amorphous InGaZnO_x (In/Ga/Zn molar ratio 1/4/1), O atom (bonded to 2 In and 2 Ga at 1.85 to 2.20 Å), defect-free, quenched sample 6
functional: r²SCAN with semicore states
remark: such values missed their lab check; a learned potential made the glass
oxygen-17 quadrupolar coupling C_Q: 3.70 MHz

Ga-Zn-O in the amorphous phase (Ga:Zn at. ratio 2:1), O atom (bonded to 2 Ga and 1 Zn; 3.56 Å from the defect) at an O vacancy holding two H (charge 0; as two H on metals; the missing O was bonded to 2 Ga and 2 Zn; nearest metals Zn at 1.7 Å, Ga at 2.0 Å, Ga at 2.2 Å, Zn at 2.4 Å and Zn at 3.5 Å)
functional: HSE06 on r²SCAN geometries
remark: such values missed their lab check; a learned potential made the glass
oxygen-17 quadrupolar coupling C_Q: 5.78 MHz